{"formula": "amorphous InGaZnO₄ (a-InGaZnO₄)", "case": "In atom (bonded to 6 O; to 5 O without the defect; 3.92 Å from the defect) at an O vacancy (charge +2; the missing O was bonded to 1 In and 3 Zn; nearest metals Zn at 2.0 Å, In at 2.2 Å, Zn at 2.4 Å, Zn at 2.7 Å and Zn at 3.3 Å)", "xc": "r2SCAN", "remark": "not checked against measurements; a learned potential made the glass; includes a lasting rearrangement of the glass; without the cell's charged background, about 0.2 eV higher per unit of positive charge; with the core hole its sign may differ", "initial-state In 1s core-level binding energy shift relative to the In average in the defect-free film [eV]": 0.25, "initial-state In 1s core-level binding energy shift relative to the same atom in the defect-free structure [eV]": 0.25}